Simulation summary

Within r²SCAN+rVV10, a surface Si atom (bonded to 3 Co and 2 Si, and to B of the adsorbate; level with the adsorbate-free surface's top heavy atom) beside reacted B2H6 (split into B2H5 (on Co and Si) and H (on Co)) on bare CoSi2(111), ending in a Si-Co-Si trilayer (coverage 0.91 per nm²) (remark: other products may be lower) is found to have a shortest Si–Co bond length of 2.23 Å, a d_max(Si–Co) of 2.34 Å, a minimum Si–Si bond length of 2.57 Å, a longest Si–Si bond length of 2.59 Å and a distance from surface Si to the bonded B atom of the adsorbate of 1.98 Å.